Computed values

## bare Ru(0001) surface, H2O adsorbed on a full inhibitor layer of octylphosphonic acid (bound by OctPO3H2 → PC8H18O3* + ½ H2; 5.7 per nm²), 1.57 nm² cell
r²SCAN+rVV10 results
remark: includes a rearrangement of the surface
shortest oxygen–ruthenium distance, from the molecule to the surface: 2.17 Å
shortest hydrogen–oxygen distance, from the molecule to the surface: 1.68 Å
max. Δd/d0 of the molecule's O-H bonds on adsorption: 3 %
net Bader charge of the adsorbed molecule: 0.07 e